{"formula": "Ba3La", "sg": "P-6m2", "xc": "vdW-DF3-opt1", "formation enthalpy [eV atom⁻¹]": 0.1}